Calculated properties

## orthorhombic Ta3Mo (#71), neutral Mo-site vacancy, periodic cell with 36 atoms
r²SCAN results
mean radial displacement of the defect's first coordination shell (positive outward): -0.076 angstrom
maximum host-atom displacement: 0.093 angstrom

## IrCo3Si2 (Pmc21), neutral Si-on-Ir antisite, 24-atom cell
r²SCAN results
mean radial displacement of the defect's first coordination shell (positive outward): -0.030 angstrom
maximum host-atom displacement: 0.196 angstrom

## triclinic InGaAlP3 (#1), neutral antisite P on the In sublattice (site 1 of 2), periodic cell with 24 atoms
r²SCAN results
mean radial displacement of the defect's first coordination shell (positive outward): 0.015 angstrom
maximum host-atom displacement: 0.828 angstrom

## tetragonal MgWPd6 (#123), neutral antisite Mg on the Pd sublattice (next to 2 Mg, 8 Pd and 2 W), periodic cell with 32 atoms
r²SCAN results
mean radial displacement of the defect's first coordination shell (positive outward): 0.014 angstrom
maximum host-atom displacement: 0.134 angstrom

## orthorhombic GaAlBAs3 (#44), neutral Ga-site vacancy, periodic cell with 54 atoms
r²SCAN results
mean radial displacement of the defect's first coordination shell (positive outward): -0.208 angstrom
maximum host-atom displacement: 0.291 angstrom

## orthorhombic BaAl2Se2Te2 (#66), neutral Al-site vacancy, periodic cell with 28 atoms
HSE06 results
mean radial displacement of the defect's first coordination shell (positive outward): -0.193 angstrom
maximum host-atom displacement: 1.536 angstrom

## MgSc4PtCu2 (R-3m), neutral Sc vacancy (8-fold site), 32-atom cell
r²SCAN results
mean radial displacement of the defect's first coordination shell (positive outward): -0.166 angstrom
maximum host-atom displacement: 0.770 angstrom

## TaNbO4 (I41), neutral O vacancy (site 4 of 4), 24-atom cell
HSE06 results
mean radial displacement of the defect's first coordination shell (positive outward): -0.112 angstrom
maximum host-atom displacement: 0.334 angstrom

## hexagonal YbCuSb (#194), neutral Yb-site vacancy, periodic cell with 24 atoms
r²SCAN results
mean radial displacement of the defect's first coordination shell (positive outward): -0.023 angstrom
maximum host-atom displacement: 0.188 angstrom

## Sc2IrCu (Fm-3m), neutral Sc vacancy, 32-atom cell
r²SCAN results
mean radial displacement of the defect's first coordination shell (positive outward): 0.073 angstrom
maximum host-atom displacement: 0.115 angstrom

## monoclinic SnSi6 (#12), neutral Si-site vacancy (site 5 of 6), periodic cell with 42 atoms
r²SCAN results
mean radial displacement of the defect's first coordination shell (positive outward): -0.547 angstrom
maximum host-atom displacement: 1.854 angstrom

## Ga3B2As5 (Imm2), neutral As vacancy (next to 1 B), 50-atom cell
r²SCAN results
remark: doubtful: the result may have an error that comes from the set-up or the analysis
mean radial displacement of the defect's first coordination shell (positive outward): 0.414 angstrom